We ran HSE on Cl-doped amorphous Ga-Zn-O (one Cl_O, Ga:Zn = 1:2) (remark: a learned potential made the glass; not checked against measurements) and found that its standard deviation over sites of the Fermi level, counted upwards from the conduction band minimum, at which the ion takes two electrons and parts into a neutral O vacancy and a distant ion (charge +1) is 0.21 eV.